Simulation summary

Crystal, Space group, System, Method, Remark, Effective mass of electrons [m_0], experiment
TiGe2O6, #5, uniaxial strain ε = +1.5% along [001], DFT-PBEsol, -, 1.39, -
HfNiO3, #161, -, DFT-r2SCAN, doubtful, 5.75, -
MgZnO2, Pm, -2% biaxial strain in the (010) plane, DFT-PBE, -, 0.27, -
Hf2ScKO6, #38, -, DFT-PBEsol, doubtful, 2.03, -
NaCsF2, #123, -, PBE+D3, -, 0.53, -
ZrSnS4, -, "sheet, +1% biaxial strain in its plane", WC, doubtful: the gap is so narrow that the bands may be inverted, 0.40, -
TiSr2GeO6, #225, keeping the Sr2HfGeO6 lattice, DFT-PBE, -, 0.46, -
ScGaO3, C2/m, on the lattice of LuGaO3, DFT-PBEsol, -, 0.40, -
HfO2, #12, "+1.6% biaxial strain in (100), no Poisson relaxation", DFT-PBE, -, 2.62, -
CaBaAsI, #25, -, DFT-PBEsol, -, 0.31, -
Zn3P2O8, #15, uniaxial strain ε = -2.4% along [001], DFT-PBE, -, 0.44, -
Hf2SrBaO6, #123, -, MS2, -, 0.46, -
PbSiF6, #148, (10-10) in-plane biaxial strain of -0.5%, DFT-PBEsol, -, 0.86, -
AlGaIn2O6, #187, -, DFT-PBE, -, 0.24, -
Mg2Zn3S4Se, R3m, -, DFT-PBEsol, -, 0.18, -
NaLiTa2O6, R3, -2% biaxial strain in the (10-10) plane, AM05, doubtful, 0.75, -
Sc4GeO8, C2/m, -, DFT-PBEsol, -, 0.82, -
InScN2, #12, -, WC, -, 0.17, -
GaSe, -, 2D sheet, MS2, doubtful, 0.17, -
ZnMgSe2, #26, -, DFT-r2SCAN, -, 0.18, -
MoWO6, #99, -, DFT-PBE, doubtful: the gap is so narrow that the bands may be inverted, 0.23, -
Al2Ga5InS8, #156, -, DFT (LDA), -, 0.61, -
SnCdGe2O7, #5, uniaxial strain ε = +1% along [100], DFT (LDA), -, 0.23, -
Ga4PAs3, #7, (010) in-plane biaxial strain of +1%, DFT-PBEsol, -, 0.04, "GaP0.25As0.75 (alloy, F-43m): electron mass 0.15 m_e (5.7e+18 carriers per cm³, 300 K, n-type, reflectivity and Faraday rotation)"
Al2GaB3N6, #156, +1.5% shear deformation between [11-20] and [1-100], DFT-r2SCAN, doubtful, 0.59, -
TiPb2SiO6, #225, -, DFT (LDA), doubtful, 1.58, -
orthorhombic MgSiN2, #33, (010) in-plane biaxial strain of +1%, DFT-PBE, -, 0.34, -
2H-SiC, #186, uniaxial strain ε = -0.5% along [0001], DFT (LDA), -, 0.35, "unstrained SiC (alpha, wurtzite, P63mc): electron mass 0.6 m_e (300 K)"
Sn2CaSrO6, #123, -, DFT (LDA), -, 0.23, -
Y3Si6N11, P4bm, at 1.5 GPa, DFT-r2SCAN, doubtful, 1.96, -
Zr2PbBaO6, #123, -, LAK, -, 0.89, -
Nb2Na2O3Se3, #146, -, DFT-PBE, -, 0.98, -